First-principles data

| formula | symmetry | theory | result |
|---|---|---|---|
| monoclinic K₂Bi(CO₃)(PO₄) | P2₁/m | r2SCAN | occupation n_2p per C atom 1.4; band center ε_2p − E_VBM of occupied C states -5.85 eV; occupation n_3p per P atom 1.1; band center ε_3p − E_VBM of occupied P states -4.84 eV; occupation n_2p per O atom 5.0; band center ε_2p − E_VBM of occupied O states -2.85 eV |
| orthorhombic YIn₅ intermetallic | Cmmm | r2SCAN | atomic volume 25.1 Å3/atom |
| tetragonal strontium europium fluoride SrEuF₄ | P4/mmm | r2SCAN | heat of formation -4.16 eV per atom |
| tetragonal Mg₅PdPb intermetallic | P4/mmm | r2SCAN | average Mg Bader charge 1.42 e; average Pd Bader charge -4.20 e; average Pb Bader charge -2.90 e |